Calculated properties

At the PBEsol level, β-quartz SiO2 ((0001) plane strained biaxially by +2%) shows an energy relative to the unstrained structure of 4.789 meV atom⁻¹ and an avg. in-plane stress (+ = tension) of 2.826 GPa.

According to PBEsol, MgSiPAs (R3m, #160) ((0001) plane strained biaxially by +3%) (remark: doubtful) has an energy relative to the unstrained structure of 11.21 meV atom⁻¹.

At the PBEsol level, Ag3AuIn4N4I4 (C2) (+2.4% uniaxial strain along [010], other dimensions held) shows an energy relative to the unstrained structure of 2.965 meV atom⁻¹ and a uniaxial normal stress (compression negative) of 1.589 GPa.

According to PET-OMat-S (machine-learned potential), Cu5Zn8 (I-43m, #217) ((001) plane strained biaxially by -1%) has an energy relative to the unstrained structure of 1.481 meV atom⁻¹ and an avg. in-plane stress (+ = tension) of -1.759 GPa.

According to SevenNet-l3i5 (machine-learned potential), Ba2TiPbO6 (Amm2, #38) ((100) plane strained biaxially by +1.2%) has an energy relative to the unstrained structure of 1.780 meV atom⁻¹ and an avg. in-plane stress (+ = tension) of 1.510 GPa.

At the PBEsol level, LuAgSe2 (P2_12_12_1, #19) (under uniaxial strain of +2.4% in the [100] direction) shows an energy relative to the unstrained structure of 1.919 meV atom⁻¹ and a uniaxial normal stress (compression negative) of 1.150 GPa.

According to GFN1-xTB (tight binding), Ga2AlP3 (P3m1, #156) (under uniaxial strain of +2.4% in the [1-100] direction) has an energy relative to the unstrained structure of 3.940 meV atom⁻¹ and a uniaxial normal stress (compression negative) of 2.401 GPa.

At the PET-OMat-S (machine-learned potential) level, GaAlNP (P3m1) (+2.4% uniaxial strain along [11-20], other dimensions held) shows an energy relative to the unstrained structure of 4.181 meV atom⁻¹ and a uniaxial normal stress (compression negative) of 3.389 GPa.

According to PW91, 3C-SiC (F-43m) (+1% biaxial strain in the (001) plane) has an energy relative to the unstrained structure of 2.598 meV atom⁻¹ and an avg. in-plane stress (+ = tension) of 4.131 GPa.

According to rigid-ion Morse (force field), GeSiO4 (Cmmm, #65) (under uniaxial strain of +1.2% in the [100] direction) has an energy relative to the unstrained structure of 1.324 meV atom⁻¹ and a uniaxial normal stress (compression negative) of 3.929 GPa.

According to rev-vdW-DF2, SnPb3O4 (I4mm, #107) (biaxially strained by +2.4% in the (001) plane, cell otherwise fixed) has an energy relative to the unstrained structure of 8.555 meV atom⁻¹ and an avg. in-plane stress (+ = tension) of 3.010 GPa.

At the PET-OMat-S (machine-learned potential) level, ZrTiGe2 (Amm2) (-0.75% uniaxial strain along [100]) shows an energy relative to the unstrained structure of 0.369 meV atom⁻¹ and a uniaxial normal stress (compression negative) of -0.899 GPa.